orthorhombic PbSeS [Pmn21, No. 31] by r2SCAN → E_form -0.36 eV/atom